First-principles data

Formula & Symmetry & Case & Theory & Result \\
\hline
Ta2WB2 & P4/mbm & (111) surface & DFT (r2SCAN) & E$_{vac}$ − E$_{F}$ 4.64 eV \\
Nb$_{2}$In$_{7}$N & No. 164 & - & DFT (r2SCAN) & calculated band gap 0.00 eV \\